Calculated properties

BiLaBa2O6 (R-3); DD-PBE0; calculated bandgap energy: 4.24 eV; vs observed: BiLaBa2O6 (phase not stated): optical gap = 1.77 eV (powder, square-root (indirect-type) extrapolation, diffuse reflectance)
La2GeCN4F2 (C2/m); HSE06; calculated bandgap energy: 3.34 eV